Computed values

Compound & System & Method & Remark & Vertical charge transition level above the VBM of amorphous La$_2$O$_3$ (charge -1 → -2) [eV] & Franck-Condon shift in the final state of the -1 → -2 charge transition [eV] & Vertical charge transition level above the VBM of amorphous La$_2$O$_3$ (charge -2 → -1) [eV] & Franck-Condon shift in the final state of the -2 → -1 charge transition [eV] & ΔQ between the relaxed geometries of charge states -1 and -2 [amu^½ Å] \\
\hline
oxygen vacancy (V_O) close to the interface between amorphous La$_2$O$_3$ and amorphous HfO$_2$ & 2.2 Å into the amorphous HfO2 from interface 2, at a site bonded to 4 Hf & HSE & one site in one model; a metastable level; the glass itself may hold the carrier; this method missed its lab check; includes rebonding & 4.93 & 0.86 & 2.88 & 1.20 & 13.2 \\